Compound	Functional	Interlayer adhesion energy [meV Å⁻²]	d_interlayer [Å]	Interfacial dipole step ΔV [eV]
BiOCl/HfS₃ vdW heterojunction	r2SCAN+rVV10	13.7	3.36	-0.0111
BiOCl on PtS2	r2SCAN+rVV10	12.8	3.32	-0.0879
AlOCl/PtSe₂ vdW heterojunction	r2SCAN+rVV10	11.4	3.48	-0.124
W₀.₅Mo₀.₅Te₂/MoS₂ vdW heterojunction	r2SCAN+rVV10	17.6	3.63	-0.111